Simulation summary

r2SCAN predicts that orthorhombic Y$_{4}$BS$_{3}$ (space group Cmmm) has a states at the Fermi level per eV per atom of its element (Y 4d) of 0.37, a states at the Fermi level per eV per atom of its element (B 2p) of 0.26 and a states at the Fermi level per eV per atom of its element (S 3p) of 0.054.

r2SCAN predicts that hexagonal CaAg$_{2}$Ga$_{3}$ (space group P6/mmm) has a field gradient Vzz (Ca) of 1.70 ×10²¹ V/m², a field gradient's asymmetry (Ca) of 0.00, a quadrupole coupling size (Ca) of 1.68 MHz, a highest NQR line (Ca) of 0.360 MHz, a field gradient Vzz (Ag) of -3.52 ×10²¹ V/m² and a field gradient's asymmetry (Ag) of 0.00.

r2SCAN predicts that TaMn (space group Pm-3m) (remark: metallic, and in good metals electrons carry most of the heat) has a bulk over shear modulus of 1.96, a longitudinal sound speed of 5.55 km/s, a transverse sound speed of 3.05 km/s, a mean sound speed of 3.40 km/s, a Debye temperature of 419 K and a minimum lattice thermal conductivity of 1.1 W/(m K).

r2SCAN predicts that Remeika phase Gd$_{3}$Co$_{4}$Sn$_{13}$ has a net moment of 0.00 μB per atom.